When an Arᵢ center in titanium silicide (TiSi₂) (Cmcm) (another low site, Ar takes a site of Si and pushes that atom out, Ar next to 2 Ti and 7 Si, host Si displaced off the lattice sites, 0.69 Å from the nearest ideal Si site) is calculated with r2SCAN, the ħω_min of the three Ar normal modes (frozen host) is 26 meV, the Ar LVM energy (middle of 3 modes, fixed host) is 27 meV and the energy of the highest of the three local vibrational modes of Ar in a frozen host lattice is 46 meV.
When Ar trapped at a vacancy of Ni in Ni3Si (Pm-3m) (Ar next to 11 Ni and 1 Si, one Si atom moved from its own site to a site of Ni) is calculated with r2SCAN, the ħω_min of the three Ar normal modes (frozen host) is 24 meV, the Ar LVM energy (middle of 3 modes, fixed host) is 25 meV and the energy of the highest of the three local vibrational modes of Ar in a frozen host lattice is 31 meV.